Calculated properties

- ScInAl<sub>2</sub>N<sub>4</sub> (space group I-4), +2% equibiaxial strain in (001): DFT (PBE) lowest ω<sub>opt</sub>(Γ) (< 0 if imaginary) 185.7 cm^-1, direction-averaged optical dielectric constant 6.080, polarization-averaged long-wavelength refractive index 2.466, linear birefringence (e-ray index minus o-ray index) -0.057